ZnSc$_{11}$N$_{12}$ [Cmmm] (slab: large) was studied in RPBE, where its RPBE ΔE$_{ads}$(*H) equals -1.43 eV.
Within r2SCAN meta-GGA, MoCrAl$_{3}$Si [P4mm] is found to have an average formation energy E$_{f}$ for a vacancy set of 1.70 eV.